Computed values

| Formula | System | Functional | Remark | Average length of the stretching bonds [angstrom] |
|---|---|---|---|---|
| amorphous SiO2 with 4.1 OH per nm² | band of the O-H stretch of OH bonded to Hf and Si (one mode per cell) at the reacting site before the step O-H* + O-Hf(OMe)3* → (O)2Hf(OMe)2* + MeOH (earlier: Hf(OMe)4 monomer binds at O-H and loses OMe as MeOH), 1.5 nm² cell | rev-vdW-DF2 | one small patch, and a learned potential made the glass | 0.975 |